First-principles data

compound, symmetry, system, theory, Debye temperature derived from elastic moduli [K]
Co₂PtCu₃, Amm2, -, SevenNet-0 (machine-learned potential), 295.5
Sr₃Pb₃Sn₂O₂, R-3m, 1 + 1 superlattice, DFT-PBEsol, 214.9
YBiO₄, C2/c, -, SevenNet-l3i5 (machine-learned potential), 368.7
LiIr₂Sn₂, Pmmn, -, MACE-MPA-0 (machine-learned potential), 234.1
NaLiCa2Cl6, R3, 1 + 1 superlattice, MACE-MPA-0 (machine-learned potential), 265.2
RbKO₂, Aem2, 1 + 1 superlattice, SevenNet-0 (machine-learned potential), 268.6
MgLaNdCoCd, Pmmm, 1 + 1 superlattice, PET-OMat-S (machine-learned potential), 181.9
Re2S2TeSe, Imm2, 1 + 1 superlattice, PET-MAD-S 1.6 (machine-learned potential), 282.5